orthorhombic Cu₂LaSi₃Sr₂Zn [Cmcm], (011) slab
functional: DFT-LDA
surface energy: 1.06 J/m^2

BaPt5 [P6/mmm], (11-21) surface
functional: r2SCAN meta-GGA
surface energy: 1.47 J/m^2

tetragonal B₂BeO₇Y₂ [P4̄2₁m], (201) slab
functional: r2SCAN meta-GGA
surface energy: 1.23 J/m^2

orthorhombic As₂GaNa₃ [Ibam], (011) slab
functional: r2SCAN meta-GGA
surface energy: 0.43 J/m^2

monoclinic Al₉Ir₃Sc₂ [C2/c], (001) slab
functional: r2SCAN meta-GGA
surface energy: 1.91 J/m^2

Zr5N6 [R-3m], (10-17) surface
functional: r2SCAN meta-GGA
surface energy: 1.27 J/m^2

orthorhombic S₃SnZr [Pnma], (100) slab
functional: r2SCAN+rVV10
surface energy: 0.33 J/m^2

cubic InZr₃ [Pm3̄n], (111) slab
functional: r2SCAN meta-GGA
surface energy: 1.74 J/m^2